{"formula": "TiC", "sg": "#225", "case": "Ga solute, chemical-potential range limited by precipitation of the pure elements or by vacancies forming spontaneously, without other compounds as competing phases", "xc": "PBEsol on r²SCAN geometries", "remark": "not checked against measurements", "activation energy for interstitial diffusion at equilibrium under Ti-rich conditions, referenced to the most stable site [eV]": 6.42, "activation energy for interstitial diffusion at equilibrium under C-rich conditions, referenced to the most stable site [eV]": 5.75}
{"formula": "the reaction Al(C2H5)3* → Al(C2H5)2* + C2H5* on Al-terminated Al3Ti(110) precovered with 5.0 C2H5 per nm²", "case": "1.4 nm² cell", "xc": "harmonic transition-state theory on RPBE//rev-vdW-DF2", "remark": "it may split as it lands; the layer rearranges into a higher form than its reference, and a lower one may exist; may be too fast, as any rise to the separated fragments isn't counted; further bonds break past the saddle; the reactant is unbound in this method, so this means little", "decadic logarithm of the forward rate coefficient in s⁻¹ at 200 °C": -27.8, "decadic logarithm of the forward rate coefficient in s⁻¹ at 300 °C": -21.5, "decadic logarithm of the forward rate coefficient in s⁻¹ at 400 °C": -17.0}
{"formula": "wurtzite AlN", "case": "substitutional cobalt on the aluminum site, charge -1, spin 3/2, about C3v symmetry, nucleus: N with 4 Al at 1.89 to 1.90 Å, 3.09 Å from the atom with the most spin", "xc": "r²SCAN on HSE06 geometries", "¹⁴N nuclear quadrupole coupling constant [MHz]": -0.02, "site spin magnetisation (Voronoi-cell integration) [electrons]": 0.010}
{"formula": "Pb2ZrTiO6", "sg": "#160", "case": "platinum interstitial", "xc": "r2SCAN", "remark": "the spin is unsure; a lower state may be missing", "number of unpaired spins in charge state +5": 1, "number of unpaired spins in charge state +4": 0.0, "number of unpaired spins in charge state +3": 1, "number of unpaired spins in charge state +2": 0.0, "Pt site-projected magnetic moment inside the PAW augmentation sphere, defect charge +5 [μB]": 0.19, "Pt site-projected magnetic moment inside the PAW augmentation sphere, defect charge +3 [μB]": 0.30}
{"formula": "4H-SiC(0001), with one H on each top Si atom, after adsorbing 12.2 H per nm²", "case": "0.98 nm² cell", "xc": "r²SCAN+rVV10", "remark": "a rebuilt layer, which a real surface needn't reach; on the hexagonally stacked one of this polytype's two terraces", "final-state mean Bader charge of surface carbon bonded to 1 added H [e]": -2.19, "avg. C-Si back bond length, surface before modification, intact bonds, surface C with 1 added H [Å]": 1.883, "d_bb(C–Si), mean over intact back bonds, after modification, surface C bonded to 1 added H [Å]": 1.871}
{"formula": "Ru", "sg": "#194", "case": "B_i-C_i defect pair, supercell of 96 sites, d(B–C) = 4.28 Å, no host neighbors in common, CN(B–Ru) = 6, CN(C–Ru) = 6", "xc": "RPBE on rescaled r²SCAN geometries", "remark": "not checked against measurements; may not be converged with the cell's size", "pair binding energy (positive when binding is favorable) [eV]": 0.050}
{"formula": "In-Zn-O in the amorphous phase (In:Zn at. ratio 2:1)", "case": "In atom (bonded to 6 O at 2.14 to 2.27 Å), quenched, defect-free, sample ID 6", "xc": "LAK on r²SCAN geometries", "remark": "such values missed their lab check, which had only other elements; a learned potential made the glass", "¹¹⁵In quadrupolar coupling constant C_Q [MHz]": -129}
{"formula": "oxygen vacancy (V_O) in amorphous indium tin oxide with In:Sn = 9:1", "case": "E_F = E_CBM, μ = ½E(O2)", "xc": "HSE06", "remark": "a learned potential made the glass; not checked against measurements; some of its traps are shallow in r2SCAN, and may ionise in a larger cell; at some sites another trap is over 1 eV lower", "SD of E_form over sites (charge state 0) [eV]": 0.54}
{"formula": "the aqueous oxidation of the Ge-Ge bond of Ge(OH)F2-GeH3 (a cluster model of germanium) by H2O2", "case": "3 further explicit waters, etchant at 1 mol/L, multistep oxidation", "xc": "ωB97M-V/SMD//B3LYP-D4", "remark": "this method missed its lab check; the change with temperature is unreliable; B3LYP-D4 and ωB97M-V disagree, so the saddle may be misplaced; a lower path may exist; ωB97M-V's barriers for Ge and SiGe are far above those from measured etch rates", "Δ‡G at 80 °C (greatest increase from the reactants or any preceding local minimum) [kJ/mol]": 121.0, "log10 of the per-bond transition state theory rate in s⁻¹ at 80 °C in 1 M etchant": -5.0}
{"formula": "2H-MoS2", "sg": "P63/mmc", "case": "Ag on Mo's site", "xc": "HSE06", "remark": "less sure for a partly filled d or f shell; a charge may not be stable", "(1-/2-) double acceptor level above the valence band [eV]": 1.14, "(1-/2-) double acceptor level below the conduction band [eV]": 0.21}
{"formula": "equilibrium between [Ca(C3H3O4)(H2O)6]⁺ + H2O and [Ca(C3H2O4)(H2O)7] + H⁺ in water", "case": "ligand, in any protonation state: malonate", "xc": "r²SCAN-D4/SMD//B3LYP-D4 with no outer waters and a literature proton hydration energy", "remark": "the same calculation in ωB97M-V/SMD missed its lab check; the method's mean absolute error on like measurements is 4.0 log units", "pK_a at 25 °C": 7.3}
{"formula": "Ge(100) 2×1 with both atoms of every dimer bearing one Cl", "case": "etch step (*Ge)GeCl3 + Br(g) → *Ge• + GeBrCl3(g) (Br• breaking the last Ge-Ge back bond; once the site has reacted with 2 Cl2), A = 1.28 nm² per surface cell", "xc": "HSE06-D3(BJ)//r²SCAN+rVV10", "remark": "this method missed its lab check on barriers; includes the strain of a crowded layer; semilocal DFT tends to lower or remove radicals' barriers", "E(TS) − E(adsorbed state) [eV]": 0.56, "E_TS − E_products(ads) [eV]": 3.28}